Calculated properties

Compound, Symmetry, Functional, Result
Al3GaTe6, P1, hybrid DFT (HSE06), computed minimum vertical gap between the valence and conduction bands 1.84 eV
CoCs2F6Pd, R-3m, r2SCAN+U, volume 17.0 Å³ per atom
SrCrAs, P4/nmm, DFT (r2SCAN), formation energy -0.79 eV atom⁻¹
FeZr2, I4/mcm, DFT-PBE, calculated density 7.06 g/cm3; decomposition energy (negative if stable) 10 meV per atom; E_coh per atom 5.92 eV atom⁻¹; density of states at the Fermi energy 0.95 per eV per atom